{"compound": "Nb2Cr3Mo", "space_group": "#166", "system": "+1% biaxial strain in the (0001) plane, other dimensions held", "method": "GGA-PBEsol", "near-Fermi-level density of states (DOS, window half-width ≈ 0.2 eV) [states/eV per atom]": 1.242, "E_strain [meV/atom]": 4.604, "average in-plane stress (tensile positive) [GPa]": 4.963}
{"compound": "TaPt2Cu", "space_group": "#139", "method": "GGA-PBEsol", "V/N [Å³/atom]": 14.6}
{"compound": "BaZrAs2", "space_group": "#194", "method": "WC", "V/N [Å³/atom]": 25.9}
{"compound": "CAsO3", "space_group": "#166", "method": "LDA", "electron effective mass m* [m₀]": 0.30}
{"compound": "ordered Ba0.5Ca0.5Y2O4", "space_group": "#216", "method": "BEEF-vdW", "formation energy [eV atom⁻¹]": -3.43}
{"compound": "Cs2RbTlCl4", "space_group": "#139", "system": "+2% uniaxial strain along [001]", "method": "PBEsol+D3(BJ)", "remark": "without LO-TO splitting", "highest optical phonon frequency at Γ [cm⁻¹]": 152}
{"compound": "Mg2In3GaO8", "space_group": "R-3m", "method": "MACE-MPA-0 (machine-learned potential)", "compression modulus [GPa]": 131}
{"compound": "SnFBr", "space_group": "#12", "system": "at 2 GPa", "method": "rVV10", "remark": "doubtful", "cell length a [Å]": 5.801, "unit cell dimension b [Å]": 5.801, "relative change in volume ΔV/V0 [%]": -6.309}
{"compound": "NiAs-type titanium monosulphide", "system": "+3% shear strain between [11-20] and [1-100]", "method": "PBEsol+DMFT", "maximum long-time d-shell magnetic moment in the paramagnetic phase [Bohr magnetons]": 0.202, "maximum instantaneous local moment of a d shell [Bohr magnetons]": 1.620, "mass enhancement m*/m": 1.276}
{"compound": "La2AgAu", "space_group": "#160", "method": "GGA-PBEsol", "lowest optical phonon frequency at Γ (imaginary shown as negative) [cm⁻¹]": 56.28}
{"compound": "TiVP", "space_group": "P-62m", "method": "MACE-MPA-0 (machine-learned potential)", "formation energy [eV atom⁻¹]": -1.05}
{"compound": "Al5P3As2", "space_group": "I-4m2", "method": "GGA-PBEsol", "εs": 10.9}
{"compound": "HfNb2WO10", "space_group": "P4mm", "method": "PET-OMat-S (machine-learned potential)", "compression modulus [GPa]": 106}
{"compound": "W2CrFe", "space_group": "#225", "method": "WC", "remark": "doubtful: the run may have ended in a false, metastable or unconverged electronic or spin state", "near-Fermi-level density of states (DOS, window half-width ≈ 0.2 eV) [states/eV per atom]": 1.539}
{"compound": "NbTi5C6", "space_group": "#164", "system": "+1.5% uniaxial strain along [0001]", "method": "r²SCAN", "remark": "without LO-TO splitting", "highest optical phonon frequency at Γ [cm⁻¹]": 725}
{"compound": "Na4Mg2Zn2Sb3As", "space_group": "Fmm2", "method": "r2SCAN+D3(BJ)", "remark": "doubtful: it includes the strain energy of another functional's geometry", "formation energy [eV atom⁻¹]": -0.44}
{"compound": "ordered AlP0.5Sb0.5", "space_group": "#156", "system": "at 2 GPa", "method": "SCAN", "calculated smallest direct gap [eV]": 0.730}
{"compound": "BeZnGe2N4", "space_group": "#82", "system": "at 1.5 GPa", "method": "HSE", "calculated band-gap energy [eV]": 3.87}
{"compound": "RuNi2Cu", "space_group": "#187", "system": "+0.5% biaxial strain in the (11-20) plane", "method": "MN12-L", "near-Fermi-level density of states (DOS, window half-width ≈ 0.2 eV) [states/eV per atom]": 0.883, "Fermi-surface average of vF [10⁵ m/s]": 3.844}
{"compound": "Gd3GaO", "space_group": "#221", "system": "-3.6% uniaxial strain along [001]", "method": "HSE12s", "remark": "not the ground state", "near-Fermi-level density of states (DOS, window half-width ≈ 0.2 eV) [states/eV per atom]": 0.427, "DOS spin polarization near EF [%]": 39.93, "largest on-site spin moment [Bohr magnetons]": 7.201, "E_strain [meV/atom]": 9.241, "axial stress under uniaxial loading (tensile positive) [GPa]": -3.637}
{"compound": "Zn3Si", "space_group": "#25", "system": "on the lattice of Cu3Si", "method": "HSE", "calculated band-gap energy [eV]": 0.00}
{"compound": "InAl2NP2", "space_group": "#156", "system": "at 16 GPa", "method": "GGA-PBEsol", "remark": "without LO-TO splitting", "highest optical phonon frequency at Γ [cm⁻¹]": 766}
{"compound": "potassium sulfhydrate", "space_group": "#1", "method": "HISS", "calculated band-gap energy [eV]": 3.00}
{"compound": "Li2TlAsCl6", "space_group": "#148", "method": "HSE", "calculated band-gap energy [eV]": 3.77}